[rev-vdW-DF2] CH3NC(CH3)NCH2(a) → CH3NC(CH3)NCH(a) + H(a) on the Ru(10-15) facet: C-H distance in the transition state (breaking bond) = 1.51 Å, magnitude of the transition state's imaginary frequency (rigid slab) = 786 cm-1, net Bader charge on the adsorbate in the transition state = -0.71 e, zero-point correction to the forward barrier = -0.16 eV